First-principles data

- TiNbRhIr (I-4m2), 193Ir Mössbauer spectrum: r2SCAN quadrupole splitting (Ir) 0.11 mm/s, field gradient Vzz (Ir) 0.68 ×10²¹ V/m², field gradient's asymmetry (Ir) 0.00
- NbAs(001)/Ba3W2O9(11-20) interface: r²SCAN+rVV10 shortest distance across 3.05 Å, interface dipole 0.51 eV
- La3AuGa3Ge2 (P-62m): r2SCAN field gradient Vzz (Au) -6.68 ×10²¹ V/m², field gradient's asymmetry (Au) 0.00
- Co3Ir2 (C2/m): r²SCAN with spin–orbit coupling magnetic anisotropy constant 0.69 MJ/m³, magnetic anisotropy energy 0.090 meV per magnetic atom, magnetic anisotropy field 1.3 T, magnetic hardness parameter 0.70, bound on the energy product 352 kJ/m³
- trigonal Sr3Fe2PdO9 (P-3m1, #164): r2SCAN Curie temperature 354 K, mean field temperature 782 K, Curie Weiss temperature 782 K
- cubic CuF3 (Im-3, #204), calculated at 600 K: r2SCAN median free path (heat carriers) 7.4 nm, median speed (heat carriers) 2.6 km/s, median lifetime (heat carriers) 2.4 ps
- tetragonal CrMnNi14 (P4/mmm, #123): r²SCAN with spin–orbit coupling orbital moments (spins along c, Cr) -0.009 μB, orbital moments (spins along c, Mn) 0.012 μB, orbital moments (spins along a, Cr) -0.009 μB, orbital moments (spins along a, Mn) 0.014 μB
- monoclinic SbPO4 (P2_1/m, #11), tin-on-antimony substitution (Sn(Sb)), growth conditions most conducive to defect formation: r²SCAN+rVV10 with HSE06 band edges formation energy with Fermi level at valence band top (charge +1) -0.41 eV
- trigonal CdIrTeO6 (P-31c, #163): r²SCAN shifted to the HSE06 gap direct absorption at 589 nm 22 per μm
- orthorhombic FeP4 (C222_1, #20), mobile electrons: HSE06 with spin–orbit coupling Seebeck coefficient at 900 K (doping 1e+18 per cm³) -717 μV/K, Seebeck coefficient at 900 K (doping 1e+19 per cm³) -519 μV/K, Seebeck coefficient at 900 K (doping 1e+20 per cm³) -327 μV/K, Seebeck coefficient at 900 K (doping 1e+21 per cm³) -166 μV/K
- orthorhombic Mg5IrAu2 (Pbam, #55): r2SCAN quadrupole coupling size (Au) 268 MHz, highest NQR line (Au) 134 MHz
- monoclinic Cu2HgSiTe2Se2 (C2, #5), manganese-on-copper substitution (Mn(Cu)), growth conditions most conducive to defect formation: r²SCAN+rVV10 with HSE06 band edges (remark: further charges may be stable) formation energy with Fermi level in mid gap 0.65 eV